{"compound": "Mg2IrH3", "space_group": "No. 69", "method": "isotropic Eliashberg theory in r2SCAN", "r2SCAN-based critical temperature within the isotropic Migdal–Eliashberg formalism [K]": 0.0}
{"compound": "PtZnGe", "space_group": "No. 216", "method": "isotropic Eliashberg theory in r2SCAN", "r2SCAN-based critical temperature within the isotropic Migdal–Eliashberg formalism [K]": 4.5}
{"compound": "Hf3Rh3Ge2Si", "space_group": "No. 189", "method": "isotropic Eliashberg theory in r2SCAN", "r2SCAN-based critical temperature within the isotropic Migdal–Eliashberg formalism [K]": 5.3}
{"compound": "RbNb4O5F", "space_group": "P4/mmm", "method": "isotropic Eliashberg theory in r2SCAN", "r2SCAN-based critical temperature within the isotropic Migdal–Eliashberg formalism [K]": 0.0}